crystal	symmetry	theory	result
monoclinic H₂TeO₄	P2₁/c, no. 14	r2SCAN+rVV10	hole mass (along b) 1.9 m_e; hole mass (at 10° from the normal to the bc plane) 2.3 m_e; hole mass (at 10° from c) 4.5 m_e
tetragonal ScNi₆B₄	I4̄2m, no. 121	r2SCAN	field gradient Vzz (Sc) 0.85 ×10²¹ V/m²; field gradient's asymmetry (Sc) 0.00; quadrupole coupling size (Sc) 4.52 MHz; highest NQR line (Sc) 0.970 MHz; field gradient Vzz (B) 0.58 ×10²¹ V/m²; field gradient's asymmetry (B) 0.16
orthorhombic Sr₂Pd₂Bi₃	Cmcm, no. 63	r2SCAN+rVV10	states at the Fermi level per eV per atom of its element (Sr 4d) 0.22; states at the Fermi level per eV per atom of its element (Pd 4d) 0.21; states at the Fermi level per eV per atom of its element (Bi 6s) 0.026; states at the Fermi level per eV per atom of its element (Bi 6p) 0.39
monoclinic C₁₃H₁₇NO₄S	P2₁, no. 4	r2SCAN+rVV10	electrons per atom (filled shells, N 2p) 3.9; band centre from the valence band top (filled shells, N 2p) -5.24 eV; electrons per atom (filled shells, S 3p) 1.3; band centre from the valence band top (filled shells, S 3p) -7.39 eV